B<sub>4</sub>PAs<sub>2</sub>Sb (R3m, #160), neutral antisite boron on the antimony sublattice (B<sub>Sb</sub>), 32-atom cell, from the pure elements
functional: DFT-HSE06
remark: doubtful: it includes the strain energy of another functional's geometry
E<sub>f</sub>: 1.67 eV

Ga<sub>2</sub>SiSe(110) surface (I-42d, #122), 6.0 Å film
functional: r2SCAN+rVV10
surface formation energy: 0.89 J/m²

CoSeBr (C2/m, #12), atomically thin sheet, 3 layers
functional: r2SCAN+rVV10
IP: 5.76 eV

Zr<sub>4</sub>C<sub>3</sub>O (Cmmm, #65)
functional: DFT (LDA)
density of states within about 0.4 eV of the Fermi energy: 0.267 states/eV per atom

Ba<sub>3</sub>Al<sub>4</sub>(100) surface (Immm, #71), 11.4 Å film
functional: DFT-HSE06
density of states within about 0.2 eV of the Fermi energy: 0.847 states/eV per atom

Ti<sub>4</sub>In<sub>2</sub>C (I4<sub>1</sub>/amd, #141)
functional: DFT-PBEsol
density of states within about 0.4 eV of the Fermi energy: 0.771 states/eV per atom
shear modulus (VRH average): 69.53 GPa
Hill-averaged Young's modulus: 177.7 GPa
second-order elastic constant C<sub>11</sub>: 266.0 GPa
second-order elastic constant C<sub>12</sub>: 73.48 GPa
second-order elastic constant C<sub>13</sub>: 84.24 GPa

MgSn4Te5 (R-3m), (11-20) surface, 8.8 Å film
functional: DFT-HSE06
IP: 5.08 eV

HfPtPd<sub>2</sub> (Cmcm, #63)
functional: PET-MAD-S 1.6 (machine-learned potential)
E<sub>form</sub>: -0.99 eV/atom

Ti2PS2 (R-3m)
functional: rVV10
density of states within about 0.4 eV of the Fermi energy: 0.503 states/eV per atom

In<sub>4</sub>Ga<sub>11</sub>GeP<sub>4</sub>As<sub>12</sub> (Imm2, #44)
functional: DFT-HSE06
calculated maximum gap around the Fermi energy: 0.348 eV
calculated energy gap between occupied and unoccupied states: 0.000 eV

Nb3AlC2N2 (P3m1), neutral N-on-C antisite (site 1 of 2), 32-atom cell
functional: DFT-HSE06
density of states within about 0.4 eV of the Fermi energy: 0.287 states/eV per atom

HfSnS<sub>4</sub> (P2<sub>1</sub>/m, #11), atomically thin sheet, 1 layer
functional: TASK
electron affinity (EA): 4.85 eV